| compound | symmetry | functional | density of states within about 0.2 eV of the Fermi energy [states/eV per atom] | avg. Fermi velocity v_F [10⁵ m/s] |
|---|---|---|---|---|
| Y2SbTe | R-3m | hybrid DFT (HSE06) | 0.345 | 7.547 |